Calculated properties

With HSE06 hybrid DFT, we obtain for a lanthanum atom occupying a hafnium lattice site next to a scandium atom occupying a hafnium lattice site in polar orthorhombic hafnia (Pca21) (remark: the host may rearrange around La_Hf–Sc_Hf(+1); the host may rearrange around La_Hf–Sc_Hf(0)) a donor level (+/0) above Ev of 0.52 eV and a donor level (+/0) below Ec of 5.57 eV.